Calculated properties

Within PET-MAD-S 1.6 (machine-learned potential), Si7Ge in P-43m (under biaxial strain of -1.2% in the (001) plane) is found to have an energy relative to the unstrained cell of 2.639 meV/atom and a mean in-plane stress, positive in tension of -1.781 GPa. Within PET-OMAD-S (machine-learned potential), TaW in Cmmm (uniaxial [100] strain of +1.5%) (remark: without LO-TO splitting) is found to have a highest zone-center phonon of 193 cm⁻¹. Within HSE03, wurtzite magnesium telluride (under biaxial strain of -1% in the (11-20) plane) is found to have a calculated band gap of 3.08 eV. As measured, unstrained MgTe (β, wurtzite, P63mc) has a band gap of 3.49 eV (direct). In2GaPAs2 in Cm (under biaxial strain of +2% in the (001) plane, other dimensions fixed) was studied in GGA-PBEsol, where its lowest optical phonon at the zone centre (negative if imaginary) equals 59.46 cm⁻¹.